[r2SCAN+rVV10] orthorhombic (Pca2_1) Hf0.5Zr0.5O2(001) ferroelectric capacitor with O-terminated RuO2(100) electrodes at zero bias, 10 cation planes thick, ordered alloy, rutile RuO2 strained to fit the film, abrupt single-domain model, polarization counted from cubic fluorite (remark: not checked against measurements; sensitive to spin): electric displacement field in the film's middle = 38.2 μC/cm²